Simulation summary

Compound & Case & Functional & Remark & Theoretical bandgap (applied E-field = -2 V/nm) [eV] & Theoretical bandgap (applied E-field = -1 V/nm) [eV] & Theoretical bandgap (applied E-field = -0.4 V/nm) [eV] & Theoretical bandgap (applied E-field = 0 V/nm) [eV] & Theoretical bandgap (applied E-field = 0.4 V/nm) [eV] & Theoretical bandgap (applied E-field = 1 V/nm) [eV] \\
\hline
a CuInP2S6-type monolayer of CuGaP2S6 in its polar form & the polar form is taken with its dipole pointing up, in an applied vertical field D/ε0, positive upward, atoms held fixed & r²SCAN+rVV10 & not checked against measurements & 1.891 & 1.890 & 1.883 & 1.879 & 1.874 & 1.867 \\